DFT results

gas-phase silylation MgCp2 + SiH4 → Mg(SiH3)Cp + CpH by ωB97X-D3(BJ) => Mg-Si distance (new bond in the first product) 2.54 Å, Mg-Si Mayer bond order (new bond in the first product) 0.88, Hirshfeld charge on the Mg in the first product 0.46 e, H-C distance (new bond in the second product) 1.11 Å, H-C Mayer bond order (new bond in the second product) 0.92